First-principles data

## MnPt2Se6, point defect Va_Se⁰ (next to 1 Mn and 2 Pt) in a sheet, supercell of 27 atoms
HSE06 results
remark: doubtful
calculated HOMO-LUMO energy gap ΔEHL: 0.411 eV
net μ_spin per cell: 9 μ_B

## Ga3BNAs3 [No. 8], (010) facet, film thickness 9.1 Å
r2SCAN results
E_vac − E_CBM: 4.3 eV

## BaAu4In6 [No. 187], point defect Pb_In (11-fold site), 1/18 substitution
TM results
remark: doubtful: it includes the strain energy of another functional's geometry
substitution energy E_sub: 0.6 eV

## Ti8Si2C3N [Cm]
PET-OMAD-S (machine-learned potential) results
GH: 108.3 GPa
aggregate Young's modulus Y (VRH): 270.2 GPa
maximum zone-centre phonon frequency ω_max of the modelled cell: 629.7 cm⁻¹
ΔH_mix relative to Ti4SiN2 (Cmcm) and Ti4SiC2 (Cmcm): -6.296 meV per atom
ν_VRH: 0.248
longitudinal sound velocity vl (polycrystalline): 8.259 km s⁻¹

## In2SnGeTe4 [No. 10], point defect Sb_Ge, 1/4 substitution
SCAN+rVV10 results
density of states within about 0.4 eV of the Fermi energy: 0.396 states/eV per atom

## Ag3Cu7 [No. 47], (110) facet, film thickness 8.1 Å
HSE06 results
remark: doubtful: it includes the strain energy of another functional's geometry
E_surf: 1.1 J/m^2

## SrRhF6 [No. 166], point defect H_i⁰, supercell of 24 atoms
PBEsol+DMFT results
largest screened d-shell local moment in the paramagnetic phase: 0.923 μ_B
max. d-shell μ_inst: 1.337 μ_B

## MgVO3 [No. 63], point defect Ti_V, 1/6 substitution
HSE06 results
calculated HOMO-LUMO energy gap ΔEHL: 4.004 eV
net μ_spin per cell: 5 μ_B
largest atomic spin magnetic moment: 0.794 μ_B

## MgAu6Zn5 [C2/m], neutral N interstitial, 24-atom cell
vdW-DF-cx results
density of states within about 0.4 eV of the Fermi energy: 0.253 states/eV per atom

## Zr3S [No. 1], point defect Va_Zr⁰ (13-fold site), supercell of 32 atoms, under sulfur-rich conditions
r2SCAN results
ΔEf: 0.6 eV

## In2GaP2Sb [No. 8], point defect Mg_In (next to 3 P and 1 Sb), 1/12 substitution
PBEsol results
calculated HOMO-LUMO energy gap ΔEHL: 0.000 eV

## TaCo4Al3 [No. 139]
r2SCAN results
magnetization M: 0.3 μB per atom

## ZrNbCAs [No. 164]
PET-OMat-S (machine-learned potential) results
C44: 144.4 GPa
ν_VRH: 0.246
longitudinal sound velocity vl (polycrystalline): 6.689 km s⁻¹
polycrystalline shear wave velocity: 3.881 km s⁻¹
Debye temperature ΘD from the average sound velocity: 514.6 K

## Sc5Pt4Ga [No. 123]
r2SCAN results
lattice parameter along the a axis: 3.292 Å
cell length c: 16.55 Å

## Ba4Mg2AsO5 [No. 1], pair arrangement: intermediate
LDA results
remark: doubtful: it includes the strain energy of another functional's geometry
pair binding energy (negative = bound): -2.426 eV

## Fe2Rh8Zn2SnPb3 [No. 139]
BEEF-vdW results
remark: doubtful: it includes the strain energy of another functional's geometry
ΔH_mix relative to FeRh4ZnPb2 (P4/mmm) and FeRh4ZnSn2 (P4/mmm): 2.829 meV per atom